DFT results

[MACE-MPA-0 (machine-learned potential)] Ag2TlGaO4 (P-3m1) (remark: without LO-TO splitting): highest zone-center phonon = 565 cm⁻¹